Compound  Space group  Theory  Result
Li2MgCdSb2  I-42d  HSE06 hybrid DFT  computed band-gap energy 1.60 eV
Ge3TeI2Br2  C2  r2SCAN, of the electrons alone  optical anisotropy Δn 0.865; index of refraction (n) 2.905